First-principles data

hydrogen interstitial (H_i) in amorphous Ga-Zn oxide with Ga:Zn = 1:1, simulation cell of 162 atoms, sample ID 1, Fermi level at the conduction band bottom, energies vs. ½H<sub>2</sub> by r2SCAN (remark: a learned potential made the glass; the activation energy is too high, to judge by measurements) -> E<sub>form</sub>,min + E<sub>mig</sub> (long-range), charge +1 0.60 eV